DFT results

[RPBE] P2MoO8 (Pnnm, No. 58): calculated min. direct gap = 1.034 eV